Computed values

According to r²SCAN, Sr$_{2}$ZnUS$_{5}$ (space group Cmc2$_{1}$) has a ΔE$_{f}$ of -1.91 eV per atom.